Compound; Space group; System; Method; Remark; Result; experiment
SnSi4C2Ge3; Cm; -2% uniaxial strain along [001]; GFN1-xTB (tight binding); -; "DOS within ~0.2 eV of E_F 0.168 states/eV per atom; strain energy per atom 4.062 meV per atom; σ_uniaxial (tensile > 0) -3.692 GPa"; -
Mn1 Ni1; R-3m; -; PW91; -; "DOS within ~0.2 eV of E_F 1.571 states/eV per atom; avg. Fermi velocity v_F 2.912 10⁵ m/s"; -
Hf1 S3 Se1 W1; P3m1; -; r²SCAN; -; DOS within ~0.2 eV of E_F 0.238 states/eV per atom; -
ZrWSn2S4; P-6m2; +0.75% biaxial strain in the (0001) plane; rev-vdW-DF2; -; "DOS within ~0.2 eV of E_F 0.321 states/eV per atom; strain energy per atom 1.192 meV per atom; avg. in-plane stress (+ = tension) 1.278 GPa"; -
Ni2 Pd1 Pt1 Si4; Pm; (001) plane strained biaxially by +1%; GGA-PBEsol; -; DOS within ~0.2 eV of E_F 0.286 states/eV per atom; -
SnSeTe; P3m1; -; LDA (VWN); -; DOS within ~0.2 eV of E_F 0.526 states/eV per atom; -
Ni2 Ru1 Si6; I4/mmm; -; r2SCAN+rVV10; -; DOS within ~0.2 eV of E_F 0.296 states/eV per atom; -
Au2 Mn1; I4/mmm; P = 10 GPa; AM05; -; "DOS within ~0.2 eV of E_F 0.300 states/eV per atom; avg. Fermi velocity v_F 8.209 10⁵ m/s; near-E_F spin polarization -0.13 %; maximum spin magnetic moment on a single atom 3.885 μ_B"; Au2 Mn1 (tetragonal, I4/mmm) at ambient pressure: ordered moment = 3.04 μB (for Mn, 290 K)
Al5 Co1 Cu3; P2/m; P = 2 GPa; PW91; -; "DOS within ~0.2 eV of E_F 0.429 states/eV per atom; near-E_F spin polarization -8.53 %"; -
Ag1 W1; Cmmm; -; r²SCAN; -; "DOS within ~0.2 eV of E_F 0.643 states/eV per atom; avg. Fermi velocity v_F 6.052 10⁵ m/s"; -
Ag1 Li2 P1; P6_3/mmc; -; GGA-PBE; -; DOS within ~0.2 eV of E_F 0.069 states/eV per atom; -
Hg6 Mo1; Fm-3m; -; BLYP; doubtful; DOS within ~0.2 eV of E_F 0.139 states/eV per atom; -
ordered Zr0.5Ti0.5Si; Pmn2_1; -; LDA; -; DOS within ~0.2 eV of E_F 0.293 states/eV per atom; -
Al1 C1 Nb1 Ti1; P-6m2; under biaxial strain of +1.6% in the (0001) plane, other dimensions fixed; GGA-PBEsol; -; "DOS within ~0.2 eV of E_F 0.370 states/eV per atom; strain energy per atom 8.587 meV per atom; avg. in-plane stress (+ = tension) 6.333 GPa"; -
C1 Ge2 Si2 Ta1; Imm2; -; GGA-PBE; -; DOS within ~0.2 eV of E_F 0.320 states/eV per atom; -
Ge1 Pb1 Sn1 Te4; -; nanosheet; GGA-PBE; doubtful: the average over energy may be far from the value at the Fermi level itself, and can even change the other way; DOS within ~0.2 eV of E_F 0.517 states/eV per atom; -